{"compound": "Mo(110)/amorphous Al2O3/Mo(110) with an excess of 6.2 O atoms nm⁻²", "system": "mean line of the regular O atoms 3 to 5.5 Å from the metal in the amorphous Al2O3 in a stack", "method": "PBEsol ΔSCF on r²SCAN geometries", "remark": "one small model of the interface; the stack has a lower, rebuilt form; the oxide's binding energies are probably too high", "O 1s core-level binding energy referenced to EF and calibrated against one experimental peak [eV]": 531.96}
{"compound": "α-cristobalite SiO2(101) with 4.9 single silanols per nm²", "system": "reaction O-Zr(C5H5)(NMe2)2* + H2O + H2O → O-Zr(C5H5)(NMe2)(OH)* + HNMe2 + H2O (co-reactant's ligand exchange; following O-H* + ZrCp(NMe2)3 → O-Zr(C5H5)(NMe2)2* + HNMe2; the grafted Zr is bonded to one O of the surface), 1.63 nm² cell", "method": "rev-vdW-DF2//r²SCAN+rVV10", "remark": "r2SCAN+rVV10 missed its lab check on barriers; a higher saddle may lie on the way", "activation barrier relative to the adsorbed state [eV]": 0.73, "TS energy vs. separated reactants [eV]": -0.54, "energy barrier of the reverse surface reaction, from adsorbed products [eV]": 0.79, "effective energy barrier including the desorption step (largest climb from any state to any later state) [eV]": 0.85}
{"compound": "germanium", "system": "B_i", "method": "DFT (r2SCAN)", "remark": "the spin is unsure; a lower state may be missing; the guest may have taken a host atom's site", "number of unpaired spins in charge state +1": 0.0}
{"compound": "monoclinic hafnium(IV) oxide", "system": "H_i-C_O associate, at the O site with 3 Hf neighbors (average distance 2.08 Å), spin moment 0 μB in the +3 charge state and 1 μB in the +2 charge state, with the +3 charge state in a metastable structure", "method": "HISS", "remark": "it has rearranged away from the named sites; one charge is never the lowest (negative U); the carrier changes its orbital on the way; one vibration describes it poorly; the host also self-traps holes; such barriers missed their lab check, and real ones can be far lower", "Eb,p (classical, CC diagram, q = +2 before capture) [eV]": 0.20}
{"compound": "α-Al2O3", "space_group": "R-3c", "system": "P on O's site", "method": "DD-RSH-CAM", "remark": "the host's gap may be too wide; this method missed its lab check", "ε(1+/0) − Ev [eV]": 4.95, "Ec − ε(1+/0) [eV]": 5.03, "ε(0/1−) − Ev [eV]": 5.62, "Ec − ε(0/1−) [eV]": 4.36}
{"compound": "reaction Ru(tmm)(CO)3* → Ru(CH2C(CH)CH2)(CO)3* + H* on Ru(10-11)", "system": "tmm: trimethylenemethane", "method": "r²SCAN+rVV10//rev-vdW-DF2", "remark": "the same calculation in rev-vdW-DF2 missed its lab check", "activation energy (Ea) relative to the adsorbed reactant state [eV]": 0.57, "transition-state energy referenced to the vapor-phase reactant [eV]": -4.40}
{"compound": "clean NiSi(010) (Pnma setting, b the shortest axis)", "system": "aniline adsorbed, cell footprint 1.13 nm²", "method": "rev-vdW-DF2//r²SCAN+rVV10", "remark": "not checked against measurements; the slab has a lower form", "non-dissociative adsorption energy (negative if bound) [eV]": -1.93}
{"compound": "tetragonal Os2Al3", "space_group": "I4/mmm, #139", "system": "Os_Al, Al 2a site", "method": "DFT-PBEsol", "local magnetic moment of the Os defect atom, positive when parallel to the cell's total moment [μB]": 0.93}